According to r2SCAN molecular dynamics, one impact of a neutral 25 eV Ar atom on clean Si(100)-p(2×2) asymmetric-dimer surface after addition of 13.5 F/nm² (incident along the normal, aimed at a point 0.1 Å from the highest Si atom, on a line that passes 1.30 Å from F 0.8 Å above the top and 1.50 Å from F 0.6 Å above the top, slab at 0 K, depths below the host's highest atom, negative above it) (remark: one trajectory, not a mean) has a depth coordinate of the projectile at time 60 fs of -1.78 Å, a depth coordinate of the projectile at time 81.4 fs of -2.38 Å, a depth coordinate of the projectile at time 102.4 fs of -3.01 Å and a depth coordinate of the projectile at time 123.1 fs of -3.63 Å.

At the r2SCAN molecular dynamics level, one impact of a neutral 35 eV Ar atom on free sheet of graphene (θ = 0° from the surface normal, impact parameters b<sub>1</sub> = 1.10 Å and b<sub>2</sub> = 1.11 Å (both top-layer C), T<sub>slab</sub> = 0 K, depth = 0 at the topmost host atom, negative above) (remark: one trajectory, not a mean) shows a depth coordinate of the projectile at time 62.1 fs of -0.95 Å, a depth coordinate of the projectile at time 86.9 fs of -1.55 Å and a depth coordinate of the projectile at time 110.3 fs of -2.15 Å.

According to r2SCAN molecular dynamics, one impact of a neutral 6.8 eV Xe atom on bare Pt(111) (incident at 30° from the normal, on a line that passes 0.83 Å from Pt at the top and 1.94 Å from Pt at the top, slab at 0 K, depths below the host's highest atom, negative above it) (remark: one trajectory, not a mean) has a depth coordinate of the projectile at time 126.4 fs of -1.81 Å, a depth coordinate of the projectile at time 162.4 fs of -2.21 Å, a depth coordinate of the projectile at time 198.4 fs of -2.72 Å, a depth coordinate of the projectile at time 234.4 fs of -3.24 Å, a depth coordinate of the projectile at time 270.4 fs of -3.76 Å and a depth coordinate of the projectile at time 306.4 fs of -4.26 Å.

According to r2SCAN molecular dynamics, one impact of a neutral 8 eV He atom on clean W(100) surface (incidence along the surface normal, impact parameter 1.45 Å with respect to first-layer W and 1.35 Å with respect to W at 1.5 Å depth, surface temperature 0 K, depth counted downward from the top host atom) (remark: one trajectory, not a mean) has a depth coordinate of the projectile at time 18.9 fs of 0.02 Å, a depth coordinate of the projectile at time 24.3 fs of 0.53 Å, a depth coordinate of the projectile at time 56.8 fs of 1.57 Å, a depth coordinate of the projectile at time 87.4 fs of -0.32 Å, a depth coordinate of the projectile at time 102.3 fs of -2.17 Å and a depth coordinate of the projectile at time 111.4 fs of -3.40 Å.